| Crystal | Space group | Method | Density ρ [g/cc] | E_hull (compound itself excluded from the hull) [meV atom⁻¹] | Cohesive energy [eV per atom] | D(EF) [per eV per atom] |
|---|---|---|---|---|---|---|
| ScBi3As4 | P4/mmm | r²SCAN+rVV10 | 8.45 | 276 | 3.17 | 0.49 |
| Cr2Nb3N6 | P6_3/mcm | r²SCAN | 6.71 | 105 | 5.98 | 0.23 |